DFT results

bare amorphous InGaZnO4, O atom (bonded to C and Si; O-C 1.42 Å, O-Si 1.64 Å) of intact adsorbed Si(OEt)4, coverage 0.86 per nm² by r2SCAN ΔSCF on r2SCAN+rVV10 geometries (remark: not checked against measurements; one small patch, and a learned potential made the glass; at best metastable, as a reacted form is lower) -> O 1s core-level shift relative to O bonded to C and Si in gas-phase TEOS 0.06 eV, initial-state part of the O 1s shift (relative to O bonded to C and Si in gaseous Si(OEt)4) 1.00 eV, final-state (screening) part of the O 1s shift (relative to O bonded to C and Si in gaseous Si(OEt)4) -0.94 eV
unpassivated Mo(110) surface, reaction SiH2Cl* → SiH2* + Cl* (further dissociation; following SiH2Cl2 → SiH2Cl* + Cl*; the grafted Si is bonded to three Mo of the surface), lateral cell area of 1.12 nm² by RPBE//r2SCAN+rVV10 (remark: not checked against measurements) -> energy of the products relative to the reactants -0.17 eV, reaction energy for forming the product at the most favourable site found -0.60 eV
Gd/Nb co-substituted Pca2₁ Hf0.5Zr0.5O2 (Gd on 12.5% of cation sites, Nb on 12.5% of cation sites), stress-free, one Hf12Zr12Gd4Nb4O64 SQS, homogeneous ferroelectric reversal, oxygen shifting across the cation planes via the Pbcm phase by HSE06 on r2SCAN+rVV10 geometries (remark: 4f levels left out) -> calculated E_gap (at the transition state) 4.53 eV
amorphous In-Ga-Zn oxide (In:Ga:Zn = 10:1:1), O atom (bonded to 2 In and 1 Ga; to 3 In and 1 Ga without the defect; 3.80 Å from the defect) at interstitial H (charge -1; as a hydroxyl; nearest metals Zn at 2.3 Å, Ga at 2.4 Å, In at 2.6 Å, In at 2.6 Å and In at 2.9 Å) by r²SCAN (remark: not checked against measurements; a learned potential made the glass; it may ionize in a larger cell; metals trap two of the electrons, and in HSE06 such forms are almost never as stable as charge +1; includes a lasting rearrangement of the glass; without the cell's charged background, about 0.2 eV higher per unit of positive charge; with the core hole its sign may differ) -> O 1s binding energy shift in the initial-state approximation, relative to the O mean in the pristine film 0.03 eV, initial-state ΔBE(O 1s) vs. the same atom without the defect 0.18 eV